First-principles data

compound & system & theory & shortest intermolecular-type (nonbonded) C···C distance, adsorbed species to surface [Å] & largest change in C–F bond distance upon adsorption [Å] \\
\hline
CF$_2$/graphene (freestanding) & molecular adsorption, coverage 0.77 nm⁻² & r²SCAN+rVV10 & 2.97 & 0.004 \\